First-principles data

Ag2BaSiTe4 (I-42m), temperature: 300 by PET-OMAD, anharmonic (SCPH), static frequency at 300 K (on a structure that the potential relaxed and DFT didn't) → static frequency of the lowest Γ-point optical phonon at 300 K from SCPH with a machine-learned potential -15 cm⁻¹
Ca$_{2}$SF$_{2}$ (P$\bar{3}$m1), temperature: 300 by PET-MAD, anharmonic (SCPH), static frequency at 300 K, on a structure that the potential relaxed and DFT didn't → static frequency of the lowest Γ-point optical phonon at 300 K from SCPH with a machine-learned potential 150 cm⁻¹
ZrAu$_{2}$Zn (Fm$\bar{3}$m), temperature: 300 by PET-OMAD, anharmonic (SCPH), static frequency at 300 K (on a structure that the potential relaxed and DFT didn't) → static frequency of the lowest Γ-point optical phonon at 300 K from SCPH with a machine-learned potential 83 cm⁻¹
K$_{2}$BaSnTe$_{4}$ (I$\bar{4}$2m), temperature: 300 by PET-OMAD, anharmonic (SCPH), static frequency at 300 K (on a structure that the potential relaxed and DFT didn't) → static frequency of the lowest Γ-point optical phonon at 300 K from SCPH with a machine-learned potential 39 cm⁻¹
CaCuInP2 (P3m1), temperature: 300 by PET-MAD, anharmonic (SCPH), static frequency at 300 K, on a structure that the potential relaxed and DFT didn't → static frequency of the lowest Γ-point optical phonon at 300 K from SCPH with a machine-learned potential 65 cm⁻¹
KI (Pm$\bar{3}$m), temperature: 300 by PET-OMAD, anharmonic (SCPH), static frequency at 300 K (on a structure that the potential relaxed and DFT didn't) → static frequency of the lowest Γ-point optical phonon at 300 K from SCPH with a machine-learned potential 66 cm⁻¹
Ag$_{2}$CaCdI$_{6}$ (R$\bar{3}$), temperature: 300 by PET-OMAD, anharmonic (SCPH), static frequency at 300 K (on a structure that the potential relaxed and DFT didn't) → static frequency of the lowest Γ-point optical phonon at 300 K from SCPH with a machine-learned potential 30 cm⁻¹
KF$_{3}$ (R$\bar{3}$m), temperature: 300 by PET-OMAD, anharmonic (SCPH), static frequency at 300 K (on a structure that the potential relaxed and DFT didn't) → static frequency of the lowest Γ-point optical phonon at 300 K from SCPH with a machine-learned potential 62 cm⁻¹